First-principles data

Q: What does r²SCAN give for an O atom (bonded to 1 In and 2 Ga; 2.97 Å from the defect) at interstitial H (charge +1; as a hydroxyl; nearest metals Ga at 2.4 Å, Ga at 2.5 Å, In at 2.5 Å, Ga at 2.8 Å and Ga at 2.9 Å) in amorphous ternary oxide containing indium and gallium in a mole ratio of 1 to 5 (remark: not checked against measurements; a learned potential made the glass; without the cell's charged background, about 0.2 eV higher per unit of positive charge; with the core hole its sign may differ)?
A: The initial-state chemical shift of the O 1s binding energy from its mean in the defect-free film is 0.41 eV and the initial-state O 1s core-level binding energy shift relative to the same atom in the defect-free structure is 0.05 eV.

Q: What does r²SCAN+rVV10 give for the reaction Ru(EtCp)2 → C14H17Ru* + H* (by C-H scission; Ru(EtCp)2 = bis(ethylcyclopentadienyl)ruthenium) at a full inhibitor layer of benzotriazole (bound by benzotriazole → C6H5N3*; 1.9 per nm²) on Ru(0001) (clean surface) (1.57 nm² surface unit cell)?
A: The r‡(C–H) for the reacting atoms is 1.54 Å, the r‡(H–Ru) for the reacting atoms is 1.67 Å and the r‡(C–Ru) for the reacting atoms is 2.12 Å.

Q: What does HSE give for an Al atom (bonded to 5 O at 1.81 to 1.93 Å; 3.4 Å into the amorphous Al2O3 from the interface) in a stack of Al<sub>2</sub>O<sub>3</sub>-covered, gallium-terminated GaAs(001) (remark: one small model of the interface)?
A: The IAO atomic charge of aluminum in the electronic ground state is 1.32 e.

Task: estimate the PBEsol ΔSCF on r²SCAN+rVV10 geometries result for a surface Mo atom (bonded to 10 Mo, and to Al of the adsorbate; 0.1 Å above the adsorbate-free surface's top heavy atom; one of 2 alike) beside intact adsorbed AlMe2Cl on bare Mo(110) slab (surface concentration Γ = 0.89 nm⁻²) (remark: its lab check passed, but had no case like this; at best metastable, as a reacted form is lower).
Answer: Mo 3d5/2 core-level binding energy (CLBE, Fermi-level reference, aligned to one measured peak) 227.75 eV and molybdenum 3d5/2 core-electron binding energy shift (ΔCEBE) from the same level in the substrate -0.14 eV

Q: What does rev-vdW-DF2 give for MoO2Br2 adsorbed on Si-terminated tetragonal MoSi2(112) precovered with 12.1 O per nm² (1.24 nm² cell) (remark: the surface itself rearranges; the layer rearranges into a higher form than its reference, and a lower one may exist; it may split as it lands; the layer has a lower arrangement that the search missed; may include a further rebuilding of the surface)?
A: The Bader charge on the adsorbate (net) is -0.79 e, the adsorption-induced work function change is -0.39 eV and the highest-frequency harmonic mode of the adsorbate is 1002 1/cm.

Q: What does rev-vdW-DF2 on r²SCAN+rVV10 geometries give for one He atom in Si<sub>44</sub>N<sub>62</sub>H<sub>26</sub> model of a-SiN:H with 20% hydrogen content (bottleneck in one glass cell, ring composition 10 Si + 10 N, center-to-nearest-atom distance 1.69 Å in the unperturbed host, shortest contact r(He···H) = 1.94 Å) (remark: not checked against measurements; the glass is a bond-switching model)?
A: The bottleneck energy of the easiest permeation path through the glass, relative to the permeant in vacuum is 0.39 eV and the activation energy for diffusion, from the most stable site to the top of the easiest path through the glass is 0.45 eV.

Task: estimate the r²SCAN+rVV10//rev-vdW-DF2 result for CH<sub>2</sub>OH* → CHOH* + H* on Ir(211) (remark: not checked against measurements).
Answer: energy of reaction with all species adsorbed separately -0.60 eV

Q: What does HSE06 + Boltzmann transport with a constant mean free path give for Pd<sub>2</sub>Mg (Pnma) (r²SCAN geometry, b < a < c setting) (remark: the same calculation in r2SCAN missed its lab check; so anisotropic that a polycrystal's value can lie far from the mean)?
A: The apparent charge-carrier density from the modulus of the mean Hall constant at 295 K is 2.10 ×10²² cm⁻³ and the ratio of Hall mobility to mean free path (in nm) at 295 K is 1.69 cm2/V·s.

Q: What does optB88-vdW on rev-vdW-DF2 geometries give for an ordered monolayer of the thiol C6H6S (R-SH → RS* + H*, R = phenyl, H* on a surface anion) on bare monoclinic WO<sub>3</sub>(001) substrate (3.69 molecules per square nanometre, with 2 in the computational cell) (remark: not checked against measurements; protons moved, so the layer isn't quite the equation's product)?
A: The reaction energy per molecule relative to the uncoated surface and gas-phase molecules (negative = favorable) is -1.33 eV.

Task: estimate the r²SCAN result for a defect pair of the F interstitial and B substituting for Ga (F<sub>i</sub>–B<sub>Ga</sub>) in GaN (charge -1, atom: N with 1 B at 1.63 Å and 3 Ga at 1.93 to 2.01 Å, 1.6 Å from the defect).
Answer: N Bader charge q (ground state) -1.73 e and Bader charge difference Δq of N (defective minus pristine crystal) -0.12 e

Task: estimate the PBE0-D3(BJ)//ωB97X-D3(BJ) result for the dipolar dissociation (DD) channel e⁻ + GeH<sub>2</sub>(GeH<sub>3</sub>) → H⁻ + [GeH(GeH<sub>3</sub>)]⁺ + e⁻ (gas phase) (remark: not checked against measurements).
Answer: thermodynamic energy threshold E<sub>thr</sub> at 0 K 10.03 eV

Q: What does rev-vdW-DF2 give for the reaction RuCp2* → Ru(Cp)* + (Cp)* on Al-terminated RuAl(100) (remark: this method missed its lab check; the saddle is mainly another motion than the bond's breaking)?
A: The E<sub>a</sub> from the adsorbed reactant is 1.72 eV and the saddle-point energy with respect to the gaseous reactant is 1.16 eV.

Task: estimate the r²SCAN ΔSCF result for Al on Si's site next to a vacancy of O in alpha-quartz SiO2 (P3221) (charge -1, atom: Al with 3 O at 1.73 to 1.75 Å and 1 Si at 2.51 Å, part of the defect) (remark: such values missed their lab check, which had only other elements).
Answer: Al 2p core-level shift with respect to Al_Si in the -1 charge state -0.13 eV, Al 2p BE shift due to initial-state effects, relative to the Al-on-Si defect at q = -1 0.28 eV and final-state screening term in ΔE<sub>B</sub>(Al 2p) relative to Al_Si(q = -1) -0.41 eV

Task: estimate the r²SCAN+rVV10 result for N<sub>2</sub> on F-terminated monoclinic ZrO<sub>2</sub>(-111), 18.0 F per nm² (molecular adsorbate, areal density 0.75 nm⁻²) (remark: the surface is metastable, as it has a lower form).
Answer: deformation energy of the surface 0.06 eV, adsorbate preparation energy 0.00 eV, interaction energy between the deformed adsorbate and the deformed surface -0.29 eV, nonlocal dispersion component of E<sub>ads</sub> -0.13 eV, ΔZPE of adsorption 0.04 eV and largest harmonic wavenumber of the adsorbed species 2439 1/cm

Q: What does r²SCAN+rVV10 give for Hf on Ge's site in alpha-GeTe (R3m)?
A: The hafnium Bader net charge at a total defect charge of +2 is 1.81 e.

Task: estimate the optB88-vdW//rev-vdW-DF2 result for BH3 adsorbed on Rh(111) precovered with 1.9 acac per nm² (1.57 nm² cell, acac: acetylacetonate) (remark: the same calculation in rev-vdW-DF2 missed its lab check on clean surfaces).
Answer: adsorption energy (negative values indicate binding) -2.36 eV

Q: What does ωB97M-V//ωB97X-D3(BJ) give for the gas-phase dissociative electron attachment e⁻ + InCl2(NH3) → InCl2⁻ + NH3 (remark: not checked against measurements)?
A: The thermodynamic energy threshold E<sub>thr</sub> at 0 K is -2.41 eV.

Q: What does RPBE//rev-vdW-DF2 give for the surface reaction BOC(CF<sub>3</sub>)(CHC(CF<sub>3</sub>)(O))(ads) → hfac(ads) + B(ads) on Cu(111) (hfac: hexafluoroacetylacetonate)?
A: The E<sub>a</sub> from the adsorbed reactant is 2.10 eV.

Q: What does r²SCAN+rVV10//rev-vdW-DF2 give for Al(CH3)2Cl adsorbed on Al/Ni-terminated NiAl(110) (remark: the same calculation in rev-vdW-DF2 missed its lab check on binding energies)?
A: The ΔG<sub>ads</sub> (harmonic approximation, 200 °C, 10 Pa) is 0.04 eV, the ΔG<sub>ads</sub> (harmonic approximation, 300 °C, 10 Pa) is 0.31 eV and the ΔG<sub>ads</sub> (harmonic approximation, 400 °C, 10 Pa) is 0.57 eV.

Task: estimate the r²SCAN result for F on O's site in a stack of amorphous SiO2 between Ru(0001) electrodes with 1.1 more O per nm² (2.4 Å from the electrode's outer plane at interface 1, at a site bonded to 1 Ru + 1 Si, 10.5×10¹³ per cm²) (remark: one site in one model).
Answer: number of electrons donated to the metal gate by the defect, Bader partitioning 0.47, nearest-neighbour distance of the F atom (F–Si) 1.61 Å and net atomic charge of F from Bader analysis -0.88 e

Task: estimate the r²SCAN+rVV10 result for the reaction [C4H10O3P]H* + Hf(MeCp)2Me(OMe) → [C4H10O3P]Hf(MeCp)2(OMe)* + CH4 (Hf(MeCp)2Me(OMe) = methoxo(methyl)bis(methylcyclopentadienyl)hafnium) at a full inhibitor layer of butylphosphonic acid (bound by BuPO3H2 → PC4H10O3* + ½ H2; 5.4 per nm²) on bare W(110) (1.48 nm² cell) (remark: not checked against measurements; from a constrained structure, not a true saddle).
Answer: transition-state energy relative to the separated reactants 4.58 eV and activation barrier from the adsorbed state 5.21 eV

Q: What does HSE06-D3(BJ)//r²SCAN+rVV10 give for the reaction OH* + aniline → NHPh* + H2O (surface group's replacement) on hydroxylated α-Al<sub>2</sub>O<sub>3</sub>(0001) with 15.3 bridging OH/nm² (surface cell area 1.37 nm²) (remark: not checked against measurements)?
A: The precursor-state adsorption energy before reaction (negative = bound) is -0.79 eV and the overall reaction energy at the best site found, separated reactants to separated products is 0.54 eV.

Q: What does HSE give for interstitial Li in beta-Ga2O3 (C2/m) (in the lowest form on its migration path) (remark: not checked against measurements)?
A: The min eig(P<sub>ij</sub>), elastic dipole tensor, q = +1, E<sub>F</sub> − E<sub>VBM</sub> = 0 (positive for expansion) is 0.9 eV, the elastic dipole P<sub>mid</sub> (intermediate eigenvalue, positive for outward expansion of the crystal), charge +1, E<sub>F</sub> = VBM is 4.7 eV and the elastic dipole tensor, max. principal value (q = +1, E<sub>F</sub> at VBM, > 0 for expansion) is 10.9 eV.

Q: What does r²SCAN give for an O atom (bonded to 3 In and 1 Zn; 2.89 Å from the defect) at an O vacancy (charge 0; the missing O was bonded to 4 In; nearest metals In at 1.6 Å, In at 2.0 Å, In at 2.2 Å, In at 2.6 Å and Ga at 3.7 Å) in amorphous In-Ga-Zn oxide (In:Ga:Zn = 4:1:1) (remark: not checked against measurements; a learned potential made the glass; it may ionize in a larger cell; with the core hole its sign may differ)?
A: The initial-state chemical shift of the O 1s binding energy from its mean in the defect-free film is 0.50 eV and the initial-state O 1s core-level binding energy shift relative to the same atom in the defect-free structure is 0.21 eV.

Q: What does r²SCAN give for O_i in a-In-Ga-O (In:Ga = 3:1) (at a site where it rests at charge 0 as a peroxide ion, with O bonded to In at 2.18 Å, In at 2.20 Å, In at 2.37 Å, and O bonded to Ga at 2.14 Å, In at 2.19 Å) (remark: a learned potential made the glass; not checked against measurements, and a related check on crystals missed; one site in one model)?
A: The (0/2−) thermodynamic transition level above the valence band edge is 0.94 eV.

Q: What does r²SCAN+rVV10 give for a C atom (bonded to O and 2 C, and to Co of the surface; one of 2 alike) of intact adsorbed acetylacetone (enol) on bare Co(0001) slab (surface concentration Γ = 1.19 nm⁻²)?
A: The interatomic distance between bonded C and O atoms is 1.38 Å, the C-C bond length (min) is 1.47 Å, the largest bonded C–C distance is 1.51 Å, the C(adsorbate)-Co(surface) bond distance is 2.03 Å and the vertical position with respect to the top non-H surface atom prior to adsorption is 2.2 Å.

Q: What does HSE06//r²SCAN+rVV10 give for hydroxylated MgO(111), with 13.1 bridging OH per nm², after adsorbing 8.7 HF per nm² (0.92 nm² cell) (remark: a rebuilt layer, which a real surface needn't reach)?
A: The vacuum-level shift ΔE<sub>vac</sub> from the unmodified surface, with the slab-interior potential as reference is 3.46 eV.

Q: What does r²SCAN with semicore states give for an O atom (bonded to 1 In and 3 Zn at 1.89 to 2.38 Å) in amorphous phase of In-Ga-Zn-O with 1:1:4 cation stoichiometry (defect-free quenched configuration #1) (remark: such values missed their lab check; a learned potential made the glass)?
A: The ¹⁷O QCC (C_Q) is 2.47 MHz.

Task: estimate the harmonic transition-state theory on rev-vdW-DF2 result for the reaction Ti(NH2)(Cp)* → Ti(NH2)* + (Cp)* on N/Ti-terminated TiN(100) (remark: this method missed its lab check on barriers).
Answer: log10(k<sub>f</sub>/s⁻¹) at 200 °C -9.1, log10(k<sub>f</sub>/s⁻¹) at 300 °C -5.2, log10(k<sub>f</sub>/s⁻¹) at 400 °C -2.4 and lg(k<sub>rev</sub>/s⁻¹) at 300 °C, site-normalised, unit coverages 11.4

Q: What does r²SCAN-D4//ωB97X-D3(BJ) give for the gas-phase ion-pair formation e⁻ + TiOBr → TiBr⁺ + O⁻ + e⁻ (remark: not checked against measurements; an electronic state is unsure)?
A: The thermodynamic energy threshold E<sub>thr</sub> at 0 K is 12.63 eV.

Task: estimate the HSE06 on r²SCAN geometries result for an In atom (neighbours O at 2.10, 2.15, 2.17, 2.25, 2.27 and 2.54 Å; nearest metal Ga at 3.00 Å; 3.88 Å from the defect) at an O vacancy holding one H (charge 0; as H on metal; the missing O was bonded to 1 In, 1 Ga and 1 Zn; nearest metals Ga at 1.8 Å, Zn at 2.1 Å, In at 2.5 Å, Zn at 2.7 Å and Zn at 3.2 Å) in amorphous InGaZnO<sub>4</sub> (remark: a learned potential made the glass; it may ionize in a larger cell; this form is never the stable one in HSE06).
Answer: N<sub>s</sub>↑ − N<sub>s</sub>↓ in the atom's PAW sphere 0.006 electrons, p component of the local spin magnetization in the PAW sphere 0.003 electrons and net spin of d character in the atom's projector augmented-wave sphere 0.001 electrons

Task: estimate the ωB97M-V//r²SCAN+rVV10 result for atomic H adsorbed on β-Si3N4(0001) with 6.0 Cl and 6.0 NH per nm² (at an adsorbate coverage of 0.67 per square nanometre) (remark: not checked against measurements).
Answer: E<sub>ads</sub> (negative for stable adsorption) 0.10 eV and adsorption energy E<sub>ads</sub>, with ½ E(H<sub>2</sub>) as the adsorbate reference 2.45 eV